Simulation summary

With r2SCAN meta-GGA, we obtain for Sr₃Lu₄O₉ (R32) a Tr(ε∞)/3 of 3.75.

With r2SCAN meta-GGA, we obtain for BaGa₂O(BO₃)₂ (R32) a Tr(ε∞)/3 of 2.56.